{"formula": "CdHg3S4", "sg": "P-43m", "case": "+1.5% biaxial strain in the (110) plane", "xc": "TM", "strain energy per atom [meV atom⁻¹]": 2.074, "⟨σ∥⟩ (tension positive) [GPa]": 0.922}
{"formula": "wurtzite-derived β-copper gallium oxide", "case": "-0.8% [001] uniaxial strain", "xc": "PBEsol", "strain energy per atom [meV atom⁻¹]": 0.315, "σ_uniaxial (tensile > 0) [GPa]": -1.052}
{"formula": "Li4UO5", "sg": "I4/m", "case": "+2.25% biaxial strain in the (001) plane", "xc": "rev-vdW-DF2", "strain energy per atom [meV atom⁻¹]": 3.980, "⟨σ∥⟩ (tension positive) [GPa]": 3.015}
{"formula": "ZrPd5Ga", "sg": "P4/mmm", "case": "-2% [001] uniaxial strain", "xc": "r²SCAN", "remark": "doubtful", "strain energy per atom [meV atom⁻¹]": 2.295}
{"formula": "CSi5", "sg": "R32", "case": "under biaxial strain of +1% in the (0001) plane, other dimensions fixed", "xc": "GFN1-xTB (tight binding)", "strain energy per atom [meV atom⁻¹]": 2.737, "⟨σ∥⟩ (tension positive) [GPa]": 2.449}
{"formula": "HfPdSb", "sg": "P-62m", "case": "(0001) plane strained biaxially by +1%", "xc": "CHGNet 0.3.0 (machine-learned potential)", "strain energy per atom [meV atom⁻¹]": 0.574, "⟨σ∥⟩ (tension positive) [GPa]": 0.350}
{"formula": "InCuAl2O4", "sg": "P-6m2", "case": "-2.25% uniaxial strain along [11-20], other dimensions held", "xc": "r²SCAN", "strain energy per atom [meV atom⁻¹]": 6.239, "σ_uniaxial (tensile > 0) [GPa]": -8.081}
{"formula": "SrCu2O2", "sg": "I41/amd", "case": "+1.5% biaxial strain in the (110) plane, other dimensions held", "xc": "PBEsol", "strain energy per atom [meV atom⁻¹]": 3.668}